First-principles data

When melt-quenched amorphous Ta₀.₅Zr₀.₃Te₀.₂O₂.₂₅ is calculated with r2SCAN meta-GGA (remark: a learned potential made the glass), the static dielectric constant ε_0 is 19.702. We ran HSE06 hybrid DFT on electrons trapped by the film itself in melt-quenched amorphous O₀.₆La₀.₂Al₀.₂ (remark: this method failed its lab check; a learned potential made the glass; often metastable) and found that its SD of the (-1/-2) level above E_V over sites is 0.33 eV. We ran r2SCAN meta-GGA on a-B₃₇Ta₅W₅₈ (remark: a learned potential made the glass; not converged) and found that its absolute thermoelectric power at 300 K is -0.3 uV/K. We ran r2SCAN+rVV10 on amorphous Sn66Al27W7 oxide (remark: a learned potential made the glass) and found that its gravimetric density is 5.956 g/cm^3, its Young modulus is 135.324 GPa, its cation coordination number (mean) is 5.612, its mean bond length ⟨d⟩ is 2.000 angstrom and its energy of formation from the elements is -2.113 eV atom⁻¹.